We ran r²SCAN+rVV10 on the reaction O-Ta(NMe2)4* + N2H4 → O-Ta(NMe2)3(NHNH2)* + HNMe2 (co-reactant's ligand exchange; following O-H* + Ta(NMe2)5 → O-Ta(NMe2)4* + HNMe2; the grafted Ta is bonded to one O of the surface) on α-cristobalite SiO2(101) with 4.9 single silanols per nm² (1.63 nm² cell) (remark: the saddle covers only a later part of the step; charges from the smooth valence density) and found that its Bader charge Q<sub>B</sub> (reacting O, TS) is -1.52 e and its Bader charge Q<sub>B</sub> (reacting Ta, TS) is 2.68 e.